Calculated properties

aqueous cleavage of the Si-H bond of Si(NH2)3-H (a cluster model of hydrogen-rich nitride or polysilazane) by water, neat H₂O, associative path, 3 added explicit H₂O by ωB97M-V/SMD//B3LYP-D4 (remark: this method missed its lab check; probably overstates the barrier, as another protonated group would leave first) -> gas-phase electronic component of the free-energy barrier at 25 °C 60.0 kJ/mol, solvation part of ΔG_act (continuum model, T = 25 °C) 11.0 kJ/mol, zero-point correction to the Gibbs free energy barrier at 25 °C 5.0 kJ/mol, thermal enthalpy contribution to ΔG‡ at 25 °C -8.9 kJ/mol, entropic barrier −TΔS‡ at 25 °C 21.8 kJ/mol
gas-phase reaction SiMe(NMe2)3 + H2O → Si(NMe2)3(OH) + CH4 by ωB97M(2)//PBE0-D3(BJ) -> reaction enthalpy ΔH_r at T = 298 K -115.9 kJ/mol
wurtzite GaN, O at an interstitial site, q = +1, spin S = 1/2 by r²SCAN -> nearest-neighbor O–N distance 1.36 Å, bond-stretching force constant k between O and its nearest N neighbor 33.6 eV/Å², O–Ga interatomic distance (2 closest Ga neighbours) 1.94 Å, force constant k of the O–Ga stretch (2 nearest Ga atoms) 6.5 eV/Å²
Cu/Ag(100), single adatom at a close-packed step by r2SCAN+rVV10 -> energy change for attachment to the step from the lower terrace, relative to the terrace site -0.312 eV
polar tetragonal (P4mm) PbTiO₃(001) slab between the (001) faces of two short-circuited platinum electrodes, 17 cation layers, TiO₂-terminated, -1% biaxial strain, fcc Pt strained to match the film, abrupt interfaces, single domain by r2SCAN+rVV10 (remark: the same calculation in HSE06 missed its lab check) -> electron Schottky barrier height with polarization pointing away from the interface 1.03 eV, φ_Bn at the interface where P points from the film into the electrode 0.98 eV, Schottky barrier for holes Φ_Bp (P away from the contact) 1.03 eV, p-type Schottky barrier with polarisation pointing towards the interface 1.08 eV
wurtzite ZnO in P63mc, vacancy of Zn, net spin 2 μB at charge 0 and 1 μB at charge -1 by DD-r2SCAN -> acceptor ionization energy (0/−1) 1.26 eV, E_c − ε(0/−1) 2.09 eV
amorphous form of In₂O₃, O atom (bonded to 4 In; 3.02 Å from the defect) at an O vacancy holding one H (charge +1; as H on metal; the missing O was bonded to 3 In; nearest metals In at 2.1 Å, In at 2.3 Å, In at 3.1 Å, In at 3.7 Å and In at 3.9 Å) by LAK on r2SCAN geometries (remark: such values missed their lab check; a learned potential made the glass; includes a lasting rearrangement of the glass) -> ¹⁷O quadrupolar coupling constant C_Q 1.62 MHz
wurtzite AlN with Ca on 16.7% of the cation sites and Zr on 16.7% of the cation sites, (0001) film at +1% biaxial strain, one quasi-random Al32Ca8Zr8N48 cell by r2SCAN+rVV10 -> average Born effective charge of Al perpendicular to the c axis 2.65 e, mean Z*_∥(Al), parallel to c 2.75 e, average Born effective charge of Ca perpendicular to the c axis 2.16 e, mean Z*_∥(Ca), parallel to c 2.25 e, average Born effective charge of Zr perpendicular to the c axis 3.77 e, mean Z*_∥(Zr), parallel to c 4.08 e
clean Ru(0001), Cl atom (bonded to 3 Ru of the surface; one of 2 alike) of the adsorbed product of the step SiH2Cl* → SiH2* + Cl* (earlier: SiH2Cl2 dissociates at its bond to Cl), surface concentration Γ = 0.99 nm⁻² by r2SCAN on r2SCAN+rVV10 geometries (remark: two H had left the Si atom beforehand, which the equation doesn't show; the product may have lower forms) -> Q_Bader of Cl (ground state) -0.46 e, q_Bader(Cl) with the core hole (hole charge included) -0.02 e, adsorbate Bader electron gain in the core-hole state (overstates charge transfer) 0.63, spread of the Cl 2p3/2 initial-state shifts across like atoms (highest minus lowest) 0.07 eV
Nb in Im3̄m, Ag substitutional by LAK + defect scattering theory -> residual resistivity per atomic percent in the dilute limit 3.66 μΩ cm per at.%
an O vacancy with added 2 H near the interface of amorphous Al2O3 on amorphous InGaZn4O7, 1.0 Å into the amorphous InGaZn4O7 from interface 1 by HSE (remark: one site in one model; this method missed its lab check) -> 69Ga isotropic hyperfine interaction at the main spin-bearing atom, charge state +1 963.2 MHz
amorphous SiO₂ with one OH group per six Si atoms (Si₃₆O₇₅H₆ model), one CH4 molecule, most favorable site in one cell, center to nearest glass atom 3 Å before insertion, shortest contact after insertion 2.53 Å for H–O, no thermal motion by r2SCAN+rVV10 (remark: the glass is a bond-switching model) -> 7th highest guest harmonic frequency in the frozen-host approximation 1320 cm-1, 8th highest guest harmonic frequency in the frozen-host approximation 1320 cm-1, 9th highest guest harmonic frequency in the frozen-host approximation 1310 cm-1, 10th highest guest harmonic frequency in the frozen-host approximation 270 cm-1, 11th highest guest harmonic frequency in the frozen-host approximation 240 cm-1, 12th highest guest harmonic frequency in the frozen-host approximation 160 cm-1
intermediate in the aqueous cleavage of the Si-O bond of Si(CH3)3-OSi(OH)3 (a cluster model of a silylated oxide or low-k film) by HF, 3 further explicit waters, etchant at 1 mol/L, associative path; at this point: adduct by ωB97M-V/SMD//B3LYP-D4 -> Wiberg bond index (WBI) for the Si-O bond to the departing group 0.47, IAO charge on the central Si atom 1.55 e, intrinsic atomic orbital (IAO) charge of the departing oxygen -1.04 e, Wiberg bond index of the newly formed Si–F bond 0.31
reaction W₂Br₈S₂(cr) = W₂Br₈S₂(g), molecular crystal, SG P21/c, 2 f.u./primitive cell by rev-vdW-DF2 (remark: this method missed its lab check on differences between like compounds; this functional's sublimation energies depend on the pseudopotentials) -> static-lattice sublimation energy 172.7 kJ/mol, molar sublimation enthalpy Δ_subH_m(298 K) 167.7 kJ/mol, cohesive energy of the crystal relative to unrelaxed molecules 174.7 kJ/mol, molecular relaxation energy (gas-phase minimum minus isolated molecule at its crystal geometry) -2.0 kJ/mol
amorphous form of InGaZnO₄, O atom (neighbours Ga at 1.84 Å (which has 3 O), Zn at 1.95 Å (4 O), Zn at 2.09 Å (4 O), In at 2.56 Å (6 O); 3.19 Å from the defect) at an O vacancy (charge +1; the missing O was bonded to 1 Ga and 2 Zn; nearest metals Ga at 1.7 Å, Zn at 2.1 Å, Zn at 2.4 Å, Ga at 3.2 Å and Ga at 3.4 Å) by r²SCAN (remark: not checked against measurements; a learned potential made the glass; it may ionize in a larger cell; this form is never the stable one in HSE06) -> isotropic hyperfine interaction constant of the ¹⁷O nucleus -54.3 MHz, smallest-magnitude principal value of the ¹⁷O hyperfine tensor -43.5 MHz, ¹⁷O hyperfine coupling A_yy (intermediate-magnitude principal value) -44.1 MHz, largest-magnitude principal value of the ¹⁷O hyperfine tensor -75.3 MHz
freestanding HfO₂ membrane with (101) faces and 5 cation layers, derived from the tetragonal P42/nmc polymorph, 6 adsorbed H₂O per face per 45 Å² surface unit cell, indices based on a 3.6 × 3.6 × 5.2 Å unit cell by PBEsol on r2SCAN+rVV10 geometries (remark: not checked against measurements) -> ΔE vs. bulk m-phase (P21/c) and free H₂O at 0 K -121.6 meV per cation, energy of the uncleaved crystal above the bulk monoclinic phase (space group P21/c) 134.8 meV per cation
amorphous SiOCN with 11% H (modelled as Si40O40N18C10H14), one N2 molecule by transition-state theory on PBE0-D3(BJ) on r2SCAN+rVV10 geometries (remark: not checked against measurements; the glass is a bond-switching model; for the intact gas, which may also react with the glass; uncertain by an order of magnitude or more; a real film may be far more permeable) -> base-10 logarithm of the dilute-gas permeability P in mol/(m s Pa) at 25 °C, median across 5 cells -30.0, base-10 logarithm of the dilute-gas permeability P in mol/(m s Pa) at 200 °C, median across 5 cells -24.4, base-10 logarithm of the dilute-gas permeability P in mol/(m s Pa) at 400 °C, median across 5 cells -21.5
(411) twin boundary in rutile TiO2 by r²SCAN (remark: may depend on the cell's size; a lower structure may exist; the boundary is a wide layer) -> distance from the centre of the largest interstitial void to the nearest atomic nucleus 2.29 Å
HfO₂:Si (Pca2₁, Si on 6.25% of cation sites), (001) thin film, -1% epitaxial strain, one Hf₃₀Si₂O₆₄ SQS supercell, lowest unconstrained path found for ferroelectric switching of 32 f.u. by r2SCAN+rVV10 -> saddle-point volume per cation site 32.61 Å^3, theoretical band gap (at the transition state) 5.0 eV
untwisted bilayer MoSe₂ with stacking sequence AbA-AbA, compressed along the stacking direction at 1 GPa, stacking written bottom first, anions in caps by optB86b-vdW (remark: not checked against measurements; sensitive to the choice of valence shells) -> ΔH relative to AbA BcB 110.32 meV per unit cell, vertical separation between the closest atomic planes of neighboring layers 3.649 Å
polar orthorhombic (Pca21) HfO2 with Y on 6.25% of the cation sites and Nb on 6.25% of the cation sites, stress-free, one quasi-random Hf28Y2Nb2O64 cell by GGA-PBEsol (remark: not checked against measurements) -> a lattice parameter 5.236 Å, b lattice parameter 5.029 Å, c-axis length 5.053 Å
4H-SiC:Ge (P63mc, [Ge] = 1.3×10²¹ cm⁻³, 2.78% of Si sites), periodic array of neutral dopants, site beside 4 C (hexagonal), at the undoped r2SCAN lattice, site symmetry 3m by r²SCAN (remark: not checked against measurements; another form is close in energy, and other methods may prefer it) -> stress-free strain along c 0.137 %, lattice strain perpendicular to the c axis upon cell relaxation 0.138 %, (Δa/a)/N_dopant 1.02 Å^3, theoretical ΔE_g from dopant-induced strain only 0.000 eV
180° (100) domain wall of tetragonal PbTiO₃, ε_11 = ε_22 = -1%, P ∥ x_3 by GGA-PBEsol (remark: not checked against measurements) -> domain-wall energy 280.5 mJ/m², Peierls energy barrier for one-step translation of the whole domain wall 352.6 mJ/m², polarisation change across the domain wall 224.8 μC/cm²
bulk wurtzite AlN, stress-free by r2SCAN+rVV10 (remark: not checked against measurements) -> spontaneous polarization normal to (0001) (counted from the layered hexagonal structure) 135.2 μC/cm²